Calculated properties

r2SCAN run on orthorhombic diarsenic pentoxide (remark: without LO-TO splitting) finished: highest phonon wavenumber at q = 0 (without LO–TO splitting) = 967 cm-1
r²SCAN+rVV10 run on TeSeF (P-1) (remark: without LO-TO splitting) finished: highest phonon wavenumber at q = 0 (without LO–TO splitting) = 311 cm-1
r2SCAN run on Y2BiO2 (I4/mmm) (remark: without LO-TO splitting) finished: highest phonon wavenumber at q = 0 (without LO–TO splitting) = 537 cm-1
r2SCAN run on Pb3ZrTi2O9 (Pmm2) (remark: without LO-TO splitting) finished: highest phonon wavenumber at q = 0 (without LO–TO splitting) = 734 cm-1
r²SCAN+rVV10 run on La4SeS5 (Immm) (remark: without LO-TO splitting) finished: highest phonon wavenumber at q = 0 (without LO–TO splitting) = 311 cm-1
r2SCAN run on Na8SnSi6O18 (R-3m) (remark: without LO-TO splitting) finished: highest phonon wavenumber at q = 0 (without LO–TO splitting) = 1106 cm-1
r²SCAN+rVV10 run on SrAs (P-62m) (remark: without LO-TO splitting) finished: highest phonon wavenumber at q = 0 (without LO–TO splitting) = 238 cm-1
r2SCAN run on MgTiRh4Zn2 (P4/mmm) (remark: without LO-TO splitting) finished: highest phonon wavenumber at q = 0 (without LO–TO splitting) = 325 cm-1
r2SCAN run on Ru2TiSi (Fm-3m) (remark: without LO-TO splitting) finished: highest phonon wavenumber at q = 0 (without LO–TO splitting) = 302 cm-1
r²SCAN+rVV10 run on RbVSe2 (Fddd) (remark: without LO-TO splitting) finished: highest phonon wavenumber at q = 0 (without LO–TO splitting) = 344 cm-1
r²SCAN+rVV10 run on AgSbS2 (Pnma) (remark: without LO-TO splitting) finished: highest phonon wavenumber at q = 0 (without LO–TO splitting) = 338 cm-1
r²SCAN+U run on MgMnTeO6 (P312) (remark: without LO-TO splitting) finished: highest phonon wavenumber at q = 0 (without LO–TO splitting) = 701 cm-1
r2SCAN run on Cs2CdV2O6Cl2 (Cm) (remark: without LO-TO splitting) finished: highest phonon wavenumber at q = 0 (without LO–TO splitting) = 996 cm-1
r2SCAN run on AgZrSi2O7 (C2) (remark: without LO-TO splitting) finished: highest phonon wavenumber at q = 0 (without LO–TO splitting) = 1084 cm-1
r2SCAN run on K2SO3 (potassium sulphite) (P-3m1) (remark: without LO-TO splitting) finished: highest phonon wavenumber at q = 0 (without LO–TO splitting) = 975 cm-1
r2SCAN run on green phase BaDy2CuO5 (remark: without LO-TO splitting) finished: highest phonon wavenumber at q = 0 (without LO–TO splitting) = 608 cm-1
r2SCAN run on SrSnB2S6 (R-3) (remark: without LO-TO splitting) finished: highest phonon wavenumber at q = 0 (without LO–TO splitting) = 834 cm-1
r2SCAN run on AgAsSe2 (P4mm) (remark: has imaginary modes; without LO-TO splitting) finished: highest phonon wavenumber at q = 0 (without LO–TO splitting) = 265 cm-1
r2SCAN run on Gd2WO6 (P2/c) (remark: without LO-TO splitting) finished: highest phonon wavenumber at q = 0 (without LO–TO splitting) = 827 cm-1
r2SCAN run on BaLaScO4 (I4mm) (remark: has imaginary modes; without LO-TO splitting) finished: highest phonon wavenumber at q = 0 (without LO–TO splitting) = 571 cm-1
r2SCAN run on K3AuGe4 (Pmmn) (remark: without LO-TO splitting) finished: highest phonon wavenumber at q = 0 (without LO–TO splitting) = 264 cm-1
r2SCAN run on BaGd2O4 (Pnma) (remark: without LO-TO splitting) finished: highest phonon wavenumber at q = 0 (without LO–TO splitting) = 562 cm-1
r2SCAN run on Ba2ZrSnO6 (Fm-3m) (remark: without LO-TO splitting) finished: highest phonon wavenumber at q = 0 (without LO–TO splitting) = 776 cm-1
r²SCAN+rVV10 run on TlMgAsO4·6H2O (Pmn21) (remark: has imaginary modes; without LO-TO splitting) finished: highest phonon wavenumber at q = 0 (without LO–TO splitting) = 3528 cm-1